{"formula": "Ba3F12Sc2", "sg": "P4/mbm", "xc": "r2SCAN", "B/G": 2.28, "longitudinal sound velocity [km/s]": 4.70, "transverse sound velocity [km/s]": 2.47, "mean sound velocity vm [km/s]": 2.77, "Debye temperature [K]": 336, "lower limit of lattice thermal conductivity [W m⁻¹ K⁻¹]": 0.89}
{"formula": "AgMg2Sc2", "sg": "I4/mmm", "xc": "r2SCAN", "ρ × λ (worst axis) [×10⁻¹⁶ Ω m²]": 23.8}
{"formula": "AgCl6LiSn", "sg": "P-31c", "xc": "HSE06", "calculated smallest valence-to-conduction band separation at the same k-point [eV]": 2.96, "bandgap calculated with spin–orbit coupling (SOC) [eV]": 2.94, "calculated lowest direct energy gap with spin–orbit effects [eV]": 2.94}
{"formula": "AsS3Si", "sg": "C2/m", "xc": "r2SCAN+rVV10", "modulus of rigidity (G) [GPa]": 12.3, "Young's modulus [GPa]": 31.5, "transverse contraction ratio": 0.27, "D_calc [g/cm³]": 2.97, "modulus of hydrostatic compression [GPa]": 17.4, "universal anisotropy index A^U": 9.2}
{"formula": "Br4Cl2Rb2Ta", "sg": "C2/m", "xc": "HSE06", "calculated smallest valence-to-conduction band separation at the same k-point [eV]": 1.56}
{"formula": "Ce2RbSe6", "sg": "Immm", "xc": "r2SCAN+rVV10", "avg. Bader vol. (Rb) [Å³]": 28.1, "avg. Bader vol. (Ce) [Å³]": 19.4, "avg. Bader vol. (Se) [Å³]": 32.6}
{"formula": "CGd2IN3", "sg": "Cmmm", "xc": "r2SCAN", "B0 [GPa]": 86}
{"formula": "Nb4Ni", "sg": "Fmmm", "xc": "r2SCAN", "remark": "metallic, and in good metals electrons carry most of the heat", "B/G": 3.55, "longitudinal sound velocity [km/s]": 5.37, "transverse sound velocity [km/s]": 2.43, "mean sound velocity vm [km/s]": 2.74, "Debye temperature [K]": 320, "lower limit of lattice thermal conductivity [W m⁻¹ K⁻¹]": 0.88}
{"formula": "CaO6Sr2W", "sg": "P21/c", "xc": "r2SCAN", "dE_g/dP [meV/GPa]": 12.8, "calculated volume deformation potential of the band gap aV [eV]": -1.64, "calculated direct band gap deformation potential ∂Eg,dir/∂ln V [eV]": -1.72, "modulus of hydrostatic compression [GPa]": 128}
{"formula": "AgO12P3Sn2", "sg": "R-3", "xc": "r2SCAN", "heat of formation [eV per atom]": -2.07}
{"formula": "Fe2NiSi", "sg": "F-43m", "xc": "r2SCAN", "normalized volume derivative of the magnetic moment, (V/M)(dM/dV)": 0.57, "modulus of hydrostatic compression [GPa]": 210}
{"formula": "B6Tb", "sg": "Pm-3m", "xc": "r2SCAN", "Vzz at the Tb nucleus [×10²¹ V/m²]": 0.00, "Vzz at the B nucleus [×10²¹ V/m²]": -1.18, "B quadrupolar asymmetry parameter ηQ": 0.00, "magnitude of CQ(B) [MHz]": 1.16, "highest B NQR frequency [MHz]": 0.579}
{"formula": "NiPd5Zn6", "sg": "Cmmm", "xc": "r2SCAN", "remark": "metallic, and in good metals electrons carry most of the heat", "B/G": 2.80, "longitudinal sound velocity [km/s]": 4.88, "transverse sound velocity [km/s]": 2.40, "mean sound velocity vm [km/s]": 2.70, "Debye temperature [K]": 337, "lower limit of lattice thermal conductivity [W m⁻¹ K⁻¹]": 0.95}
{"formula": "GeRh2SiZn4", "sg": "P-6m2", "xc": "r2SCAN", "ε″ (interband, 3 eV)": 13, "ε″ (interband, 5 eV)": 11}
{"formula": "Ba4CaLa3Te8", "sg": "R-3m", "xc": "r2SCAN+rVV10", "stiffness matrix element C11 [GPa]": 71.9, "stiffness matrix element C12 [GPa]": 21.8, "stiffness matrix element C13 [GPa]": 34.2, "stiffness matrix element C33 [GPa]": 63.6, "stiffness matrix element C44 [GPa]": 37.4, "stiffness matrix element C14 [GPa]": -16.8}
{"formula": "MoSnV4", "sg": "Cmmm", "xc": "r2SCAN", "D(EF) with spin-orbit interaction [per eV per atom]": 0.80}